Simulation summary

Hf2TiIrSi4 (Pm, #6)
functional: rSCAN
remark: doubtful: it includes the strain energy of another functional's geometry
formation enthalpy: -0.62 eV/atom

Sc2MnAlO6 (P4/mmm)
functional: DFT-LDA
formation enthalpy: -2.87 eV/atom

KNa2SbBr6 (P4/m)
functional: DFT (PBEsol)
remark: doubtful: it includes the strain energy of another functional's geometry
formation enthalpy: -1.20 eV/atom

Si3ZrO8 (Cmmm, #65)
functional: r2SCAN meta-GGA
formation enthalpy: -2.27 eV/atom

Zr3Ta5C8 (R-3m, #166)
functional: rSCAN
remark: doubtful: it includes the strain energy of another functional's geometry
formation enthalpy: -0.90 eV/atom

Ta2O5 (tantala) (Cmmm, #65)
functional: r2SCAN meta-GGA
formation enthalpy: -3.10 eV/atom
lab value: Ta2O5 (phase not stated): formation enthalpy -489 kcal/mol (298 K)

ordered InTe0.5Se0.5 (R3m, #160)
functional: PET-OMAD-S+D3(BJ) (machine-learned potential)
formation enthalpy: -0.30 eV/atom

Mg3ZnO4 (P4/mmm)
functional: r2SCAN meta-GGA
formation enthalpy: -2.61 eV/atom

Sr2TiPbO6 (P4/mmm, #123)
functional: r2SCAN meta-GGA
remark: doubtful: it includes the strain energy of another functional's geometry
formation enthalpy: -2.59 eV/atom

LiTaO3 (lithium tantalate) (R-3c, #167)
functional: r2SCAN+rVV10
remark: doubtful: it includes the strain energy of another functional's geometry
formation enthalpy: -2.99 eV/atom
lab value: LiTaO3 (hexagonal, R3c): formation enthalpy -1419.2 kJ/mol, or -2.9418 eV/atom (298 K)

Co3Ni2Si10 (Immm)
functional: DFT (PBE)
formation enthalpy: -0.44 eV/atom

Fe2PtNi9 (Cmmm, #65)
functional: DFT (PBEsol)
formation enthalpy: -0.06 eV/atom

ZrSiO4 (zirconium orthosilicate) (P2, #3)
functional: BLYP
remark: doubtful: it includes the strain energy of another functional's geometry
formation enthalpy: -3.14 eV/atom
lab value: ZrSiO4 (zircon, I41/amd): formation enthalpy -2033.4 kJ/mol

SrAgSeH (P4/nmm, #129)
functional: DFT (PBEsol)
formation enthalpy: -0.80 eV/atom

Sn2ZrTiO6 (P4/mmm)
functional: SCAN
remark: doubtful: it includes the strain energy of another functional's geometry
formation enthalpy: -2.46 eV/atom

TiSnSe4 (P3m1, #156)
functional: DFT-LDA
formation enthalpy: -0.73 eV/atom